First-principles data

| Compound | Symmetry | System | Method | Result |
|---|---|---|---|---|
| BaWCu2 | P-3m1 | - | r²SCAN | volumetric mass density 7.74 g/cm3; energy relative to competing phases 65 meV/atom; cohesive energy (E_coh) 4.41 eV atom⁻¹; DOS at the Fermi level 0.49 per eV per atom |
| Co₂Sb₄Zn₃ | C2/c | - | r2SCAN+rVV10 | theoretical bandgap energy 0.00 eV |
| BiO₂ | C2/c | - | r²SCAN | volumetric mass density 9.34 g/cm3; energy relative to competing phases -1 meV/atom; cohesive energy (E_coh) 3.75 eV atom⁻¹ |
| N₄SiSr₂Zn₂ | Ccce | - | r²SCAN | volumetric mass density 5.43 g/cm3; energy relative to competing phases 82 meV/atom; cohesive energy (E_coh) 4.15 eV atom⁻¹ |
| CaO₄Sc₂(1 3 0) slab | Cmcm | - | r²SCAN | ionization energy 4.88 eV |
| S₂Si | Pna2₁ | spin polarization neglected | r2SCAN+rVV10 | theoretical bandgap energy 3.44 eV |
| Li4Mg3HgHf2O10 | C2 | - | r²SCAN | theoretical bandgap energy 3.10 eV |
| MgHgTe2 | I-42d | (102) surface | r2SCAN+rVV10 | surface formation energy 0.36 J/m2 |
| Mn₄ScTa | R3m | - | r²SCAN | magnetization M 0.69 μB/atom |
| MgMn₂P₄Rh₂ | P2₁/m | - | r2SCAN+rVV10 | volumetric mass density 5.96 g/cm3; cohesive energy (E_coh) 4.48 eV atom⁻¹; DOS at the Fermi level 0.308 per eV per atom |
| CaCoCrSe₆V | P312 | - | r²SCAN | theoretical bandgap energy 0.00 eV |
| Cu₂V₃W₅ | P4/nmm | - | r²SCAN | maximum atomic magnetic moment μ_max 1.46 μ_B; energy change from FM to the most stable non-FM ordering -70 meV per magnetic atom |